Y$_3$PtIn$_3$Si$_2$ (space group P$\bar{6}$2m, hexagonal); DFT (r2SCAN); stiffness coefficient c$_{11}$: 131 GPa; stiffness coefficient c$_{12}$: 71.5 GPa; stiffness coefficient c$_{13}$: 60.3 GPa; stiffness coefficient c$_{33}$: 160 GPa; stiffness coefficient c$_{44}$: 70.5 GPa